DFT results

bare alpha-Al<sub>2</sub>O<sub>3</sub> (0001), Sn atom (bonded to 3 Cl, and to 2 O of the surface) of intact adsorbed SnCl4, coverage 0.73 × 10¹⁴ cm⁻² / r²SCAN+rVV10 (remark: partly dissociated, with a bond stretched by over 18%; at best metastable, as a reacted form is lower) / Sn-Cl bond length (min): 2.35 Å / largest bonded Sn–Cl distance: 2.65 Å / length of the shortest bond from tin to surface oxygen: 2.12 Å / max. Sn-O bond length (adsorbate-substrate): 2.15 Å / height h above the top non-H atom of the adsorbate-free slab: 1.6 Å